{"formula": "amorphous HfO2 with 6.7 OH per nm²", "case": "reaction [C6H5FN]* + HfCl4 → Cl* + [C6H5FN]HfCl3 at a full inhibitor layer of FC6H4NH2 (bound by FC6H4NH2 + OH* → C6H5NF* + H2O; 3.3 per nm²), 1.19 nm² cell", "xc": "HSE06-D3(BJ)//r²SCAN+rVV10", "remark": "not checked against measurements; in the adsorbed product the ligand only bridges to the surface; one patch of a glass that a learned potential made", "energy of the adsorbed products relative to the separated reactants [eV]": -0.63}